{"compound": "amorphous 3:1:2 indium-gallium-zinc oxide", "system": "In atom (bonded to 7 O; 3.87 Å from the defect) at an O vacancy (charge +2; the missing O was bonded to 2 In and 2 Zn; nearest metals Zn at 1.9 Å, In at 2.2 Å, In at 2.3 Å, Zn at 2.5 Å and In at 3.6 Å)", "method": "HSE06 on r²SCAN geometries", "remark": "such values missed their lab check, which had only other elements; a learned potential made the glass", "C_Q (e²qQ/h) of ¹¹⁵In [MHz]": -273}
{"compound": "substitutional N at the O site in a-InGaZnO with In:Ga:Zn = 1:1:4", "system": "at an O site originally bonded to Ga at 1.83 Å, Zn at 1.98 Å, In at 2.05 Å, Fermi level at the conduction band minimum, against ½N2 and ½O2", "method": "r2SCAN", "remark": "a learned potential made the glass; not checked against measurements, and a related check on crystals missed; a single hole may be bound too weakly; one site in one model", "energy of formation for charge state 0 [eV]": 4.70}
{"compound": "fully passivated Ge(100)-2×1 with one OH on each dimer atom along one side of the row and one H on each along the other", "system": "band of the antisymmetric deformation of CH3 bonded to N (12 modes per cell) at the reacting site after the step O-H* + Hf(NMe2)4 → O-Hf(NMe2)3* + HNMe2, 1.3 nm² cell", "method": "rev-vdW-DF2", "remark": "not checked against measurements; the product may have lower forms", "IR intensity per cell with the field normal to the surface [km/mol]": 18}
{"compound": "amorphous SiO2 with 4.1 × 10¹⁴ F atoms/cm²", "system": "etch step (*O)2SiF2 + CF3(g) → (*O)SiF2(CF3) + *O• (CF3• breaking the Si-O back bond, from the Si side), at a site with one Si that starts bonded to F at 1.56, F at 1.58, O at 1.60 and O at 1.61 Å, whose 1.61 Å bond breaks, 1.45 nm² cell", "method": "HSE06-D3(BJ)//r²SCAN+rVV10", "remark": "not checked against measurements; one patch of a glass that a learned potential made; one site of one small amorphous model; the surface is metastable, as it has a lower form", "reactant adsorption energy (negative if bound) [eV]": -0.10, "energy change on forming the product from the separated reactants [eV]": 2.62, "reaction energy ΔE at the best site identified (product minus isolated reactants) [eV]": 2.36}